{"compound": "Si: silicon with 2 Pt and 2 H added, in charge state −2, structure 2c0b57", "method": "DFT-r2SCAN", "energy relative to the starting structure [eV]": -0.39}